First-principles data

At the HSE06-D3(BJ)//r²SCAN+rVV10 level, the reaction O-H* + InCl3 → O-InCl2* + HCl (first ligand exchange) on α-cristobalite SiO2(101) surface with 4.9 single silanol groups/nm² (1.63 nm² supercell) (remark: r2SCAN+rVV10 missed its lab check on barriers) shows an activation barrier (from the adsorbed state) of 0.76 eV, a transition-state energy (relative to the separated reactants) of -0.60 eV, a reverse barrier (from the adsorbed products) of 0.11 eV and an overall barrier (largest rise from any state to a later one, desorption included) of 1.11 eV.
According to HSE06-D3(BJ)//r²SCAN+rVV10 with a ωB97M-V cluster correction, the reaction H2S(g) → SH* + H* (dissociative adsorption) at the two atoms of one dimer (bare Si and bare Si) on Si(001)-(2×1) with all other surface sites capped by H (2.36 nm² surface cell) (remark: r2SCAN+rVV10 missed its lab check on barriers) has an activation barrier (from the adsorbed state) of 0.19 eV, a transition-state energy (relative to the separated reactants) of -0.58 eV and a reverse barrier (from an intermediate) of 2.24 eV.